Compound  Space group  Method  Heat of formation [eV atom⁻¹]
Ba4Al6O12Te  I-43m, No. 217  DFT-r2SCAN  -3.3
Zr4Mo4SiGe3  Pm, No. 6  DFT-PBEsol  -0.7